| crystal | space group | system | expt. | method | result |
|---|---|---|---|---|---|
| monoclinic ZrMo2Se4Te2 | Cm, #8 | - | - | r²SCAN+rVV10 | lattice constant a 13.71 Å; b 3.450 Å; lattice parameter c 10.53 Å; density ρ 6.630 g/cm3; mean nearest-neighbour (NN) spacing 2.602 Å; β (conventional cell) 120.8 ° |
| Co3Pd5 | P4/mmm | +1.5% biaxial strain in the (001) plane | - | DFT-PBEsol | lattice constant a 2.705 Å; lattice parameter c 14.54 Å; density ρ 11.06 g/cm3; mean nearest-neighbour (NN) spacing 2.577 Å; minimum distance from Pd to its nearest neighbors 2.566 Å; distance from Pd to its farthest first-shell neighbor 2.797 Å |
| rhombohedral Mg2InSbO6 | R3, #146 | - | Mg2InSbO6 (rhombohedral Mg3TeO6 type, R-3): density = 5.43 g/cm³ (X-ray density) | DFT-r2SCAN | lattice constant a 5.245 Å; lattice parameter c 14.09 Å; density ρ 5.655 g/cm3; mean nearest-neighbour (NN) spacing 2.014 Å |
| TaAs | I41md | - | a = 3.437, c = 11.656 Å (NbAs type) | DFT-r2SCAN | lattice constant a 3.438 Å; lattice parameter c 11.74 Å; density ρ 12.24 g/cm3; mean nearest-neighbour (NN) spacing 2.611 Å; minimum distance from As to its nearest neighbors 2.611 Å; distance from As to its farthest first-shell neighbor 2.618 Å |
| trigonal SrMgZnF6 | P312, #149 | -1% (0001) biaxial strain | - | DFT-HSE06 | lattice constant a 5.253 Å; lattice parameter c 5.276 Å; density ρ 3.837 g/cm3; mean nearest-neighbour (NN) spacing 2.041 Å; minimum distance from Mg to its nearest neighbors 1.983 Å; distance from Mg to its farthest first-shell neighbor 1.983 Å |
| hexagonal Ni3Co | P63/mmc, #194 | - | - | DFT-PBEsol | lattice constant a 4.898 Å; lattice parameter c 4.003 Å; density ρ 9.386 g/cm3; mean nearest-neighbour (NN) spacing 2.441 Å; minimum distance from Ni to its nearest neighbors 2.439 Å; distance from Ni to its farthest first-shell neighbor 2.458 Å |
| tetragonal PtNi6Au | P4/mmm, #123 | - | - | DFT-PBEsol | lattice constant a 3.620 Å; lattice parameter c 7.233 Å; density ρ 13.04 g/cm3; mean nearest-neighbour (NN) spacing 2.538 Å; minimum distance from Ni to its nearest neighbors 2.531 Å; distance from Ni to its farthest first-shell neighbor 2.586 Å |
| tetragonal Sc2Co9Ga | P4/mmm, #123 | - | - | DFT-r2SCAN | lattice constant a 3.685 Å; lattice parameter c 10.95 Å; density ρ 7.705 g/cm3; mean nearest-neighbour (NN) spacing 2.551 Å |
| monoclinic AuSi4Sb2 | C2/m, #12 | +1% (001) biaxial strain | - | DFT-r2SCAN | lattice constant a 13.98 Å; b 3.839 Å; lattice parameter c 6.303 Å; density ρ 5.950 g/cm3; mean nearest-neighbour (NN) spacing 2.507 Å; minimum distance from Sb to its nearest neighbors 2.623 Å |
| rhombohedral In7GaAs5Sb3 | R3m, #160 | - | - | DFT-r2SCAN | lattice constant a 4.401 Å; lattice parameter c 86.38 Å; density ρ 5.546 g/cm3; mean nearest-neighbour (NN) spacing 2.645 Å |
| trigonal TiTaNbMo6 | P312, #149 | -0.75% (0001) biaxial strain | - | DFT-r2SCAN | lattice constant a 7.680 Å; lattice parameter c 2.832 Å; density ρ 10.30 g/cm3; mean nearest-neighbour (NN) spacing 2.709 Å; minimum distance from Mo to its nearest neighbors 2.694 Å; distance from Mo to its farthest first-shell neighbor 2.832 Å |
| orthorhombic FeSnPb | Ima2, #46 | without spin polarization | - | DFT-r2SCAN | lattice constant a 5.528 Å; b 6.475 Å; lattice parameter c 6.463 Å; density ρ 10.96 g/cm3; mean nearest-neighbour (NN) spacing 2.748 Å |